* O_i point defect near the interface of a-SiO2 on a-InGaZnO4, 1.2 Å into the amorphous InGaZnO4 from interface 1, bonded to 1 In + 1 O at charge +2, bonded to 2 Ga + 1 In at charge -2: DFT-HSE06 (remark: one site in one model; includes a wider rearrangement of the stack; not converged with the cell's size; this method missed its lab check; includes rebonding) ε_vert(+2→+1) − E_VBM(a-InGaZnO4) 3.15 eV, E(q = +1, geometry of q = +2) − E(q = +1, relaxed geometry) 2.04 eV, 1D configuration coordinate offset ΔQ, charge states +2/+1 20.0 amu^½ Å